Simulation summary

formula & space group & system & method & calculated E_gap [eV] \\
\hline
W2SnMoS6Se2 & - & freestanding sheet & HSE & 0.00 \\
Zr3MoC4 & C2/m, #12 & - & r²SCAN+rVV10 & 0.00 \\
HfSn2S2Se4 & Cm, #8 & - & r²SCAN+rVV10 & 0.61 \\
Ga2AlP2As (010) surface & Imm2, #44 & 3.9 Å thick film & PBE0@PBE & 3.39 \\